First-principles data

- ScAl3C3 in P63/mmc, (10-10) surface: r2SCAN+rVV10 E_surf 2.74 J/m^2